First-principles data

CaHOF (space group R3m), +1.6% biaxial strain in the (0001) plane, other dimensions held by SevenNet-l3i5 (machine-learned potential) => strain energy Es 2.868 meV per atom, average in-plane stress (tensile positive) 1.996 GPa